First-principles data

CH3CH2OH* → CH3CHOH* + H* on Rh(111) precovered with 1.3 hfac nm⁻², 1.57 nm² cell, hfac: hexafluoroacetylacetonate; harmonic transition-state theory on optB88-vdW//rev-vdW-DF2 (remark: the same calculation in rev-vdW-DF2 missed its lab check on clean surfaces' barriers); log10(k_f/s⁻¹) at 200 °C 4.4; log10(k_f/s⁻¹) at 300 °C 5.9; log10(k_f/s⁻¹) at 400 °C 6.9; log10 of the reverse rate constant in s⁻¹ at 300 °C, per site at unit coverages 6.1
loss of one H atom from adsorbed (CH3)3CNH2 to the Ru(0001) surface, leaving CH3C(CH2)(CH3)NH2* and H*, at a CO precoverage of 7.9 per nm², 1.02 nm² cell; harmonic transition-state theory on optB88-vdW//rev-vdW-DF2 (remark: the same calculation in rev-vdW-DF2 missed its lab check on clean surfaces' barriers; may be too fast, as any rise to the separated fragments isn't counted); log10(k_f/s⁻¹) at 200 °C 5.6; log10(k_f/s⁻¹) at 300 °C 6.8; log10(k_f/s⁻¹) at 400 °C 7.7
*CF3C(O)2CHC(CF3)O + *O → *CF3C(O)2CC(CF3)O + *OH on Ir(100); harmonic transition-state theory on rev-vdW-DF2 (remark: this method missed its lab check on barriers); 200 °C forward rate constant per site at unit coverages, log10(k/s⁻¹) 2.9; 300 °C forward rate constant per site at unit coverages, log10(k/s⁻¹) 4.7; 400 °C forward rate constant per site at unit coverages, log10(k/s⁻¹) 6.0; log10 of the reverse rate constant in s⁻¹ at 300 °C, per site at unit coverages 2.8